First-principles data

* amorphous SiO2 with 4.1 OH per nm², HfCl4 adsorbed on a full inhibitor layer of dichlorodimethylsilane (bound by SiMe2Cl2 + H* → SiC2H6Cl* + HCl; 2.8 per nm²), less one molecule per cell,, 1.45 nm² cell, gas at 10 Pa: transition-state theory on r2SCAN+rVV10 (remark: not checked against measurements; one patch of a glass that a learned potential made; the slab has a lower form; with estimated vibrations) log10 of the equilibrium fractional coverage by the intact molecule at 250 °C, ignoring reactions -4.8
* bare TiN(100), (benzene)(1,3-cyclohexadiene)ruthenium adsorbed on a full inhibitor layer of bis(dimethylamino)dimethylsilane (bound by SiMe2(NMe2)2 → SiC4H12N* + C2H6N*; 1.1 per nm²), less one molecule per cell,, 1.78 nm² cell, gas at 10 Pa: transition-state theory on rev-vdW-DF2//r2SCAN+rVV10 (remark: not checked against measurements; with estimated vibrations) log10 of the equilibrium fractional coverage by the intact molecule at 250 °C, ignoring reactions -7.2
* a-Si3N4 surface bearing 4.3 NH2 groups and 4.3 NH groups per nm², RuO4 adsorbed on a full inhibitor layer of hexafluoroacetylacetone (enol) (bound by Hhfac + NH2* → C5HO2F6* + NH3; 1.7 per nm²), less one molecule per cell,, 1.16 nm² supercell, gas pressure 10 Pa: transition-state theory on rev-vdW-DF2//r2SCAN+rVV10 (remark: not checked against measurements; one patch of a glass that a learned potential made; the slab has a lower form; with estimated vibrations) log10 of the equilibrium fractional coverage by the intact molecule at 250 °C, ignoring reactions -6.1
* clean (110) facet of W, MoCl5 adsorbed on a full inhibitor layer of dichlorodimethylsilane (bound by SiMe2Cl2 → SiC2H6* + 2 Cl*; 2.0 per nm²), 1.48 nm² supercell, gas pressure 10 Pa: transition-state theory on r2SCAN+rVV10 (remark: not checked against measurements; the inhibitors move aside, over an unknown barrier; with estimated vibrations) log10 of the equilibrium fractional coverage by the intact molecule at 400 °C, ignoring reactions 0.0
* bare Ru(0001), (ethylcyclopentadienyl)(pyrrolyl)ruthenium adsorbed on a full inhibitor layer of aniline (bound by aniline → C6H6N* + ½ H2; 1.9 per nm²), 1.57 nm² cell, gas at 10 Pa: transition-state theory on r2SCAN+rVV10 (remark: not checked against measurements; the inhibitors move aside, over an unknown barrier; with estimated vibrations) log10 of the equilibrium fractional coverage by the intact molecule at 250 °C, ignoring reactions 0.0
* amorphous Al2O3 with 7.2 OH per 100 Å² of surface, diethylzinc adsorbed, 1.11 nm² supercell, gas pressure 10 Pa: transition-state theory on HSE06-D3(BJ)//r2SCAN+rVV10 (remark: not checked against measurements; one patch of a glass that a learned potential made; the slab has a lower form) log10 of the equilibrium fractional coverage by the intact molecule at 250 °C, ignoring reactions -2.8
* clean (111) facet of Cu, TaCl5 adsorbed on a full inhibitor layer of aniline (bound by aniline → C6H6N* + ½ H2; 5.4 per nm²), less one molecule per cell,, 1.48 nm² supercell, gas pressure 10 Pa: transition-state theory on r2SCAN+rVV10 (remark: not checked against measurements; with estimated vibrations) log10 of the equilibrium fractional coverage by the intact molecule at 400 °C, ignoring reactions -10.3
* amorphous HfO2 with 6.7 OH per 100 Å² of surface, bis(cyclopentadienyl)dimethylhafnium adsorbed on a full inhibitor layer of acetylacetone (enol) (bound by Hacac + OH* → C5H7O2* + H2O; 3.3 per nm²), less one molecule per cell,, 1.19 nm² supercell, gas pressure 10 Pa: transition-state theory on r2SCAN+rVV10 (remark: not checked against measurements; one patch of a glass that a learned potential made; with estimated vibrations) log10 of the equilibrium fractional coverage by the intact molecule at 250 °C, ignoring reactions -8.8